Simulation summary

Formula  Space group  Case  Functional  Remark  Result
V4C2AsP  P-6m2  1 + 1 superlattice  WC  doubtful: it includes the strain energy of another functional's geometry  formation energy per atom -0.7 eV/atom
ordered Cd₀.₅Hg₀.₅S  Pmn2₁  -  PBEsol  -  lattice parameter along the a axis 4.152 Å; cell parameter along the b axis 7.169 Å; c 6.763 Å; density 6.221 g/cm³; avg. NN distance rNN 2.532 Å; mean interatomic distance between cadmium and its 4 nearest neighbouring atoms 2.529 Å
Zr2SSe3  P3m1  -  PBE+D3(BJ)  -  density 5.265 g/cm³; avg. NN distance rNN 2.642 Å; lattice parameter along the a axis 3.714 Å; c 11.92 Å; mean interatomic distance between zirconium and its 6 nearest neighbouring atoms 2.654 Å
Al2 As1 B2 N2 P1  P-6m2  2 + 2 superlattice  PET-OMat-S+D3(BJ) (machine-learned potential)  -  formation energy per atom -0.3 eV/atom
SnSTe  -  sheet, two layers, parallel, Te over Te  LDA  -  DOS within ~0.2 eV of EF 0.332 states/eV per atom
Ca2TeSe  P4/mmm  1 + 1 superlattice  PBE+rVV10L  -  hole effective mass (harmonic mean over directions) 0.338 m_0
ordered Na₂Si₀.₅Ge₀.₅O₃  Cm  2 + 2 superlattice  LDA  -  formation energy per atom -2.4 eV/atom
In2GaAlAs2P2  Pmm2  1 + 1 superlattice  PBE  -  mean atomic volume 25 Å³/atom